First-principles data

| compound | symmetry | case | theory | remark | result |
|---|---|---|---|---|---|
| MgSe2Zn | #115 | Li_{Zn} center, ordered alloy | HSE06 | this charge state isn't settled | nearest-neighbour Li–Se distance, charge state +1 2.38 Å; Li displacement from the ideal lattice site, charge state +1 0.57 Å |
| gas-phase protolysis MoH2(EtCp)2 + N2H4 → MoH(NH2NH)(EtCp)2 + H2 | - | - | r2SCAN-D4//ωB97X-D3(BJ) | the same calculation in ωB97M-V missed its lab check on transition metals' reaction enthalpies | enthalpy of reaction at 298 K 27.8 kJ/mol |